First-principles data

Task: estimate the DFT-PBEsol result for Ga1 Se2 Y3 in No. 71.
Answer: D(E) averaged from about 0.2 eV below to about 0.2 eV above EF 0.229 states/eV per atom, modulus of rigidity (Hill average) 45.50 GPa, VRH Young's modulus 113.9 GPa, Poisson's ratio (Voigt–Reuss–Hill average) 0.252, polycrystalline P-wave velocity 4.863 km/s and transverse wave speed cT in a polycrystalline solid 2.802 km/s

Task: estimate the r2SCAN+SOC result for Al3 Cu1 Ga2 Mg3 in No. 189.
Answer: D(E) averaged from about 0.2 eV below to about 0.2 eV above EF 0.285 states/eV per atom

Task: estimate the DFT-HSE06 result for Al1 Pd1 in No. 59 (remark: doubtful: it relaxed to a cell whose proportions differ from the given one's by over 8%).
Answer: D(E) averaged from about 0.2 eV below to about 0.2 eV above EF 0.330 states/eV per atom and average electron speed at the Fermi level 8.412 10⁵ m/s

Q: What does optB88-vdW give for Al5 Cu1 Ru4 in No. 123?
A: The D(E) averaged from about 0.2 eV below to about 0.2 eV above EF is 0.571 states/eV per atom.

Q: What does DFT-r2SCAN give for Ge1 La1 Pd1 in No. 194?
A: The D(E) averaged from about 0.2 eV below to about 0.2 eV above EF is 0.912 states/eV per atom, the isotropically averaged Drude plasma energy is 4.329 eV, the Drude plasma frequency for light polarized in the basal plane is 5.055 eV, the ωp ∥ c is 2.263 eV, the product of resistivity and electron mean free path, averaged over directions is 12.55 10⁻¹⁶ Ω m² and the ρ0λ within the basal plane is 10.10 10⁻¹⁶ Ω m².

Task: estimate the DFT-HSE06 result for Cu2 Hf1 Y3 in No. 123.
Answer: D(E) averaged from about 0.2 eV below to about 0.2 eV above EF 0.688 states/eV per atom

Task: estimate the DFT-HSE06 result for Fe7 Ga1 in No. 139.
Answer: D(E) averaged from about 0.2 eV below to about 0.2 eV above EF 0.387 states/eV per atom, electron spin polarization in an energy window around EF -40.01 %, single-crystal elastic constant C11 133.6 GPa, single-crystal elastic constant C12 148.7 GPa, single-crystal elastic constant C13 107.5 GPa and single-crystal elastic constant C33 150.7 GPa

Q: What does SCAN give for CaSr3Zn2 in P4mm?
A: The D(E) averaged from about 0.2 eV below to about 0.2 eV above EF is 0.816 states/eV per atom.

Task: estimate the DFT-HSE06 result for Ga1 In1 Ti2 in No. 123.
Answer: D(E) averaged from about 0.2 eV below to about 0.2 eV above EF 0.487 states/eV per atom and average electron speed at the Fermi level 4.327 10⁵ m/s

Task: estimate the r2SCAN+SOC result for Co3 Cu1 Nb1 Ta1 in No. 160 (+1.5% equibiaxial strain in (0001)).
Answer: D(E) averaged from about 0.2 eV below to about 0.2 eV above EF 1.037 states/eV per atom, strain energy Es 7.937 meV atom⁻¹ and direction-averaged in-plane stress σip (positive for tension) 6.448 GPa

Task: estimate the HISS result for Al1 Ba4 In1 La2 O2 in No. 139.
Answer: D(E) averaged from about 0.2 eV below to about 0.2 eV above EF 0.543 states/eV per atom

Q: What does DFT-PBEsol give for Mn2 Ta1 Ti4 V3 in No. 38 (uniaxially strained by +3% along [100], zero transverse strain)?
A: The D(E) averaged from about 0.2 eV below to about 0.2 eV above EF is 1.487 states/eV per atom.

Q: What does DFT-r2SCAN give for Ca1 Cu1 La1 Pt1 in No. 156?
A: The D(E) averaged from about 0.2 eV below to about 0.2 eV above EF is 0.571 states/eV per atom, the average electron speed at the Fermi level is 3.795 10⁵ m/s, the isotropically averaged Drude plasma energy is 3.153 eV, the Drude plasma frequency for light polarized in the basal plane is 2.649 eV, the ωp ∥ c is 3.974 eV and the product of resistivity and electron mean free path, averaged over directions is 22.38 10⁻¹⁶ Ω m².

Task: estimate the DFT-PBEsol result for Al3 Ga1 in No. 12.
Answer: D(E) averaged from about 0.2 eV below to about 0.2 eV above EF 0.401 states/eV per atom, average electron speed at the Fermi level 12.39 10⁵ m/s, isotropically averaged Drude plasma energy 11.93 eV and product of resistivity and electron mean free path, averaged over directions 5.318 10⁻¹⁶ Ω m²

Q: What does v2-sregTM give for Ca1 Rh1 Sn1 in No. 129?
A: The D(E) averaged from about 0.2 eV below to about 0.2 eV above EF is 0.655 states/eV per atom.

Task: estimate the DFT (LDA) result for Cu5 In1 in No. 155.
Answer: D(E) averaged from about 0.2 eV below to about 0.2 eV above EF 0.294 states/eV per atom

Q: What does DFT (LDA) give for Ge1 Mo1 Si1 V1 in No. 25?
A: The D(E) averaged from about 0.2 eV below to about 0.2 eV above EF is 0.655 states/eV per atom.

Task: estimate the DFT (LDA) result for Z phase (NbCrN) (+2% uniaxial strain parallel to [001]).
Answer: D(E) averaged from about 0.2 eV below to about 0.2 eV above EF 0.361 states/eV per atom, strain energy Es 6.437 meV atom⁻¹ and uniaxial normal stress (compression negative) 9.682 GPa

Task: estimate the DFT (LDA) result for La1 Pt2 Sc1 Zn1 in No. 119 (+3% (001) biaxial strain, out-of-plane dimension fixed).
Answer: D(E) averaged from about 0.2 eV below to about 0.2 eV above EF 0.775 states/eV per atom

Q: What does optB88-vdW give for Cu3Au-type Pt3Ni (strained +4.5% in shear between [110] and [001])?
A: The D(E) averaged from about 0.2 eV below to about 0.2 eV above EF is 1.656 states/eV per atom, the average electron speed at the Fermi level is 2.784 10⁵ m/s, the electron spin polarization in an energy window around EF is -42.40 %, the maximum spin magnetic moment on a single atom is 0.707 Bohr magnetons and the tangential stress is 4.288 GPa.

Task: estimate the DFT-HSE06 result for AlYPd2 in P4/mmm (remark: doubtful).
Answer: D(E) averaged from about 0.2 eV below to about 0.2 eV above EF 0.369 states/eV per atom and average electron speed at the Fermi level 7.118 10⁵ m/s

Q: What does WC give for RuPtO4 in Cmmm?
A: The D(E) averaged from about 0.2 eV below to about 0.2 eV above EF is 0.634 states/eV per atom.

Task: estimate the DFT-PBEsol result for SnSi3 in Cmcm.
Answer: D(E) averaged from about 0.2 eV below to about 0.2 eV above EF 0.185 states/eV per atom

Q: What does DFT-HSE06 give for Cu6 Pd1 Zn1 in No. 123?
A: The D(E) averaged from about 0.2 eV below to about 0.2 eV above EF is 0.228 states/eV per atom.